antipolar Pbca phase of HfO2 with Y substituted on 6.25% of the cation sites and 1.56% of the O sites vacant for charge compensation, clamped to the polar phase's (111) plane at -1% biaxial strain, in its own lowest orientation, one quasi-random Hf30Y2O63 cell / DFT-LDA (remark: not checked against measurements) / relative energy with respect to the ferroelectric Pca2_1 film -10.7 meV per formula unit
pristine Ir(111), band of the symmetric Ir-Si stretch of Si bonded to two C and two Ir (mixed with the skeletal bend at Si bonded to two C and two Ir; one mode per cell) at the reacting site after the step SiMe3* → SiMe2* + Me* (earlier: SiMe3(NMe2) dissociates at its bond to NMe2), 1.0 nm² cell / r2SCAN+rVV10 (remark: such values missed their lab check in r2SCAN+rVV10; the product may have lower forms) / harmonic vibrational frequency 343 cm⁻¹ / harmonic frequency with H replaced by D 319 cm⁻¹
a-InZnO (In:Zn = 5:1), In atom (bonded to 5 O; 2.44 Å from the defect) at an O vacancy (charge 0; the missing O was bonded to 4 In; nearest metals In at 1.9 Å, In at 1.9 Å, In at 2.3 Å, In at 2.4 Å and In at 3.8 Å) / LAK on r2SCAN geometries (remark: such values missed their lab check, which had only other elements; a learned potential made the glass; it may ionize in a larger cell; the sign means little, as η is near 1) / quadrupole coupling constant C_Q of ¹¹⁵In 322 MHz
wurtzite AlN [P63mc], Ir on Al's site, charge 0, spin 1, about C3v symmetry, nucleus: Al with 4 N at 1.88 to 1.91 Å, 3.21 Å from the atom with the most spin, mean of 3 alike / r2SCAN on HSE06 geometries / ²⁷Al CQ 2.70 MHz / ∫(ρ↑ − ρ↓) dV over the atom's Voronoi cell 0.005 electrons
β-Si3N4(10-10) covered with NH2 (4.5 nm⁻²) and NH (4.5 nm⁻²), band of the twist of NH2 bonded to Hf and Si (mixed with the wag of NH2 bonded to Hf and Si; rock of CH3 bonded to N; one mode per cell) at the reacting site after the step N-H* + Hf(NMe2)4 → N-Hf(NMe2)3* + HNMe2, 1.3 nm² cell / DFT (PBEsol) (remark: such values missed their lab check in r2SCAN+rVV10; the product may have lower forms) / harmonic vibrational frequency 1076 cm⁻¹
Be-doped monoclinic HfO2 (P21/c) with Be on 3.12% of cation sites and charge-compensating vacancies on 1.56% of O sites, clamped to the polar phase's (111) plane at +2% biaxial strain, in its own lowest orientation, one quasi-random Hf31BeO63 cell / r2SCAN meta-GGA (remark: not checked against measurements) / relative energy with respect to the ferroelectric Pca2_1 film -19.5 meV per formula unit
the aqueous cleavage of the Si-O bond of Si(OSi(OH)3)2(OH)-OSi(OH)3 (a cluster model of SiO2) by water (helped by H3PO4), 3 further explicit waters, etchant at 1 mol/L, associative path / ωB97M-V/C-PCM//B3LYP-D4 (remark: this method missed its lab check) / Δ‡G at 25 °C (greatest increase from the reactants or any preceding local minimum) 83.1 kJ mol⁻¹ / per-bond log10 TST rate (rate in s⁻¹) for 1 M etchant at T = 25 °C -1.8
HfZrO4 [Pc], S on O's site, on the O site with 1 Hf + 2 Zr neighbours at a mean 2.11 Å, net spin 0 μB at charge 0 and 1 μB at charge -1, in a metastable form at charge 0 / r2SCAN meta-GGA (remark: from an extrapolated curve; such values missed their lab check) / energy released on relaxing charge state -1 from the equilibrium geometry of charge state 0 to its own 0.49 eV / S (q = -1, from the q = 0 geometry) 11
Si substituting for Al at the coincidence interface of Al3Sc(111) with Si-terminated 3C-SiC(111), most stable site, one solute atom per 1.16 nm², matched at 4:13 surface cells, rotated by 13.9°, SiC strained by 4.1% and 4.1% / r2SCAN meta-GGA (remark: an idealized interface, with no sites tried inside the SiC) / Voronoi cell volume of the Si solute 17.7 Å^3
HfSiO4 [I41/amd], C on O's site next to a vacancy of O, in the lowest form on its migration path / r2SCAN meta-GGA (remark: a rival form or path lies close; not checked against measurements) / algebraically smallest eigenvalue of Pij, the elastic dipole tensor, in the -2 charge state with EF at the valence-band edge (positive if the crystal expands) 6.0 eV / intermediate principal double-force moment of the defect (elastic dipole, positive = expansive), charge -2, Fermi level at the top of the valence band 7.5 eV / largest principal value of the elastic dipole tensor in charge state -2 with the Fermi level at the VBM (positive for lattice expansion) 9.5 eV
C on O's site in a stack of monoclinic HfO2(010) between TiN(001) electrodes with 7.5 more O per nm², 9.9 Å from the electrode's outer plane at interface 1, in the monoclinic HfO2, at a site bonded to 3 Hf, 9.4×10¹³ per cm² / HSE06 hybrid DFT (remark: one site in one model) / defect charge state q at the Fermi level of the electrode -1 e / number of electrons donated to the metal gate by the defect, Bader partitioning -0.37 / shortest bond length of the C atom, to Hf 2.060 Å / carbon Bader charge -1.51 e
diffusion of the Ru self-interstitial along the coincidence interface of RuAl(110) with O-terminated α-quartz SiO2(0001), matched at 10:6 surface cells, rotated by 0°, SiO2 strained by 1.1% and -1% / r2SCAN meta-GGA (remark: this method missed its lab check; an idealized interface; the defect's lowest form includes an antisite, and might come apart; the host has moments that may be an artifact; not relaxed in its magnetic state; the interface was relaxed in a higher electronic state) / ΔE_seg (reference: same defect in bulk RuAl, negative = segregation favored) -4.30 eV
C [Fd-3m, #227], point defect O_C, neutral, 2 unpaired electrons / PBEsol (partly with r2SCAN force constants) + T-matrix (remark: not checked against measurements; leaves out scattering by the defect's spin or reorientation; from a small supercell, whose images affect the defect strongly) / frequency of the lowest phonon-scattering resonance, sharp or broad, determined from scattering phase shifts 12 THz
freestanding (001)-oriented ZrO2 thin film 8 cation layers thick, cut from the ferroelectric orthorhombic Pca2_1 phase, polar axis c, with 1 × (OH⁻ added on the positive face and H⁺ added on the negative face) per 27 Å² cell / r2SCAN+rVV10 (remark: not checked against measurements; rough, as the bare film leaves this phase) / adsorption energy ΔE_ads of H2O on the bare slab, normalized per pair of surface charges added (negative if stabilizing) -0.914 eV
Si2N2O glass, reaction Si-N + H2S → Si-SH + H-N of one molecule with one Si-N bond, mean over 3 typical bonds / PBE0-D3(BJ) on r2SCAN+rVV10 geometries (remark: the same calculation in r2SCAN+rVV10 missed its lab check on reaction energies; a learned potential made the glass; many such bonds gave no path; at some sites the attacked bond doesn't fully break) / ΔE_rxn (vs. free molecule + empty glass, negative = favourable) 2.35 eV
Cu [Fm-3m, #225], brittle cleavage along a (111) sheet of Sn solutes occupying Cu lattice sites, 18.09 Sn per nm² or 1 per primitive cell of the plane, neutral cell, cut between atomic planes 2.06 Å apart / r2SCAN meta-GGA / rigid decohesion energy at an opening of 0.25 Å 0.104 J/m² / rigid decohesion energy at an opening of 0.45 Å 0.241 J/m² / rigid decohesion energy at an opening of 0.49 Å 0.270 J/m² / rigid decohesion energy at an opening of 0.65 Å 0.386 J/m² / rigid decohesion energy at an opening of 0.9 Å 0.555 J/m² / rigid decohesion energy at an opening of 1.4 Å 0.824 J/m²
aqueous-phase rupture of the Si-H bond of the Si model Si(SiH3)(OH)2-H by F⁻ accompanied by NH4⁺, 3 further explicit waters, etchant at 1 mol/L, its parts already together, associative path / PBE0-D3(BJ)/SMD//B3LYP-D4 (remark: this method missed its lab check) / Δ‡G at 25 °C (greatest increase from the reactants or any preceding local minimum) 55.7 kJ mol⁻¹ / log10 of the reaction rate per bond in 1/s from the Eyring equation at 25 °C with the preassociated etchant complex at 1 M 3.0
initially clean a-HfO2 carrying 0.8 HBr per square nanometre, recoil ejection of OH from the surface, kick along the outward normal to the group OH as a whole, which has 2 O-Hf bonds to the surface and whose O lies 1.17 Å below the highest atom, 1.19 nm² cell at 0 K / RPBE on r2SCAN geometries (remark: not checked against measurements; a learned potential made the glass) / E_removal (neutral OH to infinite separation, unrelaxed) 5.97 eV
TaB2 [P6/mmm, #191], Ti diffusing by the vacancy mechanism, on Ta's site, paired with a vacancy of Ta / r2SCAN meta-GGA (remark: not checked against measurements; the ideal crystal is unstable in this method; activation energies built on it missed their lab check) / migration energy in the (001) plane 6.28 eV / upper bound on the barrier to 3D long-range migration, Em 8.49 eV / highest saddle-point energy for solute jumps, relative to the most stable solute–vacancy pair 5.20 eV
interstitial Ni in amorphous MgAl2O4, charge -1, Fermi level at mid-gap, mean over cells' lowest sites / r2SCAN+rVV10 on r2SCAN geometries (remark: not checked against measurements; a learned potential made the glass) / solution energy with respect to elemental bulk Ni 4.23 eV / solution energy relative to a free Ni atom -0.61 eV
Si2CN4 [Aea2, #41], point defect Cr_i / HSE06 hybrid DFT / dNN(Cr–N) at q = +2 2.10 Å / dNN(Cr–N) at q = +1 2.22 Å / dNN(Cr–C) at q = 0 1.99 Å / dNN(Cr–C) at q = -1 2.02 Å / dNN(Cr–C) at q = -2 1.94 Å / dNN(Cr–C) at q = -4 1.95 Å
Hf monomer at an A step (square microfacet) on Rh(111) / RPBE (remark: the same calculation in r2SCAN+rVV10 missed its lab check on metal adatoms) / E_ads at the step foot (vs. free atom, negative = bound) -7.946 eV
amorphous In-Ga oxide (In:Ga = 2:1), O atom (bonded to 3 In and 1 Ga; to 3 In and 2 Ga without the defect; 2.93 Å from the defect) at an O vacancy (charge +2; the missing O was bonded to 3 Ga; nearest metals Ga at 2.2 Å, Ga at 2.5 Å, Ga at 2.6 Å, Ga at 2.8 Å and Ga at 3.1 Å) / HSE06 on r2SCAN geometries (remark: such values missed their lab check; a learned potential made the glass; the structure isn't a minimum in HSE06) / C_Q(¹⁷O) 2.35 MHz
amorphous CaMgSi2O6, reaction Si-O + HF → Si-F + H-O of one molecule with one Si-O bond, at one 1.62 Å bond picked for a low transition state, with the attacked Si bonded to 4 O, and the leaving O to 1 Si and 2 Mg at angles of 110° and 120° to the bond / PBE0-D3(BJ) on r2SCAN+rVV10 geometries (remark: barely checked against measurements; a learned potential made the glass; other bonds change too; probably about 0.2 eV too low, to judge by coupled cluster on molecules; the search is unsure in glasses with a metal; the highest of 2 saddles; includes the molecule's move from another atom, where it may react more easily; the attacked bond doesn't fully break) / activation energy relative to the molecule's lowest-energy state next to the bond 0.09 eV